Computed values

Task: estimate the HISS result for C7H8N4Te in P21 ((010) plane strained biaxially by -2%).
Answer: theoretical direct band gap 2.643 eV

Task: estimate the r2SCAN+D3(BJ) result for C8H6F3NO in P-1 (under 1.5 GPa) (remark: doubtful: two programs disagree under rVV10).
Answer: cell parameter along the b axis 6.857 Å, length of lattice vector c 10.70 Å and volumetric change -9.037 %

Q: What does r2SCAN+D3(BJ) give for C3H12GaN in R3m (remark: doubtful: two programs disagree under rVV10)?
A: The lowest zone-center optical phonon frequency (negative if imaginary) is -39.35 1/cm.

Task: estimate the r2SCAN result for V2Sn in I4/mmm.
Answer: enthalpy of formation -0.09 eV per atom

Q: What does r2SCAN give for FeCo3Ge in Cmcm?
A: The lattice parameter along the a axis is 4.003 Å, the cell parameter along the b axis is 14.29 Å, the length of lattice vector c is 4.008 Å, the D_calc is 8.847 g/cc, the mean nearest-neighbor separation is 2.448 Å and the d_min(Ge–first shell) is 2.452 Å.

Q: What does LDA give for VPt in P4/nmm?
A: The enthalpy of formation is -0.38 eV per atom.

Task: estimate the r2SCAN result for CdSnS in P3m1.
Answer: density of electronic states g(E) within roughly 0.2 eV on either side of the Fermi level 0.315 states/eV per atom and average electron speed at the Fermi level 7.378 10⁵ m/s

Task: estimate the PBEsol result for Sr2MnNbO6 in Fm-3m (remark: doubtful).
Answer: V/N 11.7 Å3/atom

Task: estimate the r2SCAN+rVV10 result for ordered WSe0.25Te1.75 in Pm.
Answer: lattice parameter along the a axis 6.085 Å, cell parameter along the b axis 3.513 Å, length of lattice vector c 14.17 Å, D_calc 9.363 g/cc, mean nearest-neighbor separation 2.679 Å and β (conventional cell) 90.03 °

Task: estimate the GFN1-xTB (tight binding) result for ordered GaP0.4As0.6 in I-4m2.
Answer: V/N 23.4 Å3/atom

Q: What does PBEsol give for NbAg2 in P6/mmm (remark: doubtful)?
A: The C33 is 388.4 GPa.

Task: estimate the HSE06 result for UCuAs2 in P4/nmm ((001) plane strained biaxially by +0.5%) (remark: doubtful: differences from other cells or methods may come from unequal k-meshes, smearings or other settings).
Answer: maximum spin magnetic moment on a single atom 2.016 μB